{"formula": "Al₃Ni", "sg": "Pnma", "case": "aluminum atoms randomly occupying nickel lattice sites, concentration 25% on the nickel sublattice, 6.2 per 100 sites overall", "xc": "GGA-PBEsol", "remark": "many defects may have changed form on relaxing; a cell changed shape, which a film might not allow", "typical distance from Ni to the nearest Ni [Å]": 3.75, "typical distance from Ni to the nearest Al [Å]": 2.40, "typical distance from Al to the nearest Al [Å]": 2.68}
{"formula": "Ni₂Al₃", "sg": "P3̄m1", "case": "randomly distributed Ni vacancies, concentration 8% on the nickel sublattice, 3.0 per 100 sites overall", "xc": "GGA-PBEsol", "typical distance from Ni to the nearest Ni [Å]": 2.69, "typical distance from Ni to the nearest Al [Å]": 2.41, "typical distance from Al to the nearest Al [Å]": 2.72}
{"formula": "nickel disilicide", "sg": "Fm3̄m", "case": "silicon atoms randomly occupying nickel lattice sites, concentration 36% on the nickel sublattice, 12.1 per 100 sites overall", "xc": "GGA-PBEsol", "remark": "the lattice partly rebuilt itself on relaxing; a cell changed shape, which a film might not allow", "typical distance from Ni to the nearest Ni [Å]": 3.73, "typical distance from Ni to the nearest Si [Å]": 2.30, "typical distance from Si to the nearest Si [Å]": 2.40}